We ran LAK on r²SCAN geometries on an In atom (bonded to 5 O at 2.11 to 2.31 Å) in amorphous In-Ga oxide (In:Ga = 1:2) (defect-free, quenched sample 6) (remark: such values missed their lab check, which had only other elements; a learned potential made the glass) and found that its quadrupole coupling C_Q of ¹¹⁵In is 333 MHz.
We ran LAK on r²SCAN geometries on a Ga atom (bonded to 5 O at 1.83 to 2.18 Å) in amorphous In-Ga-Zn-O (In:Ga:Zn = 1:3:2) (defect-free, melt-quenched sample 6) (remark: such values missed their lab check; a learned potential made the glass) and found that its quadrupole coupling C_Q of ⁷¹Ga is -24.5 MHz.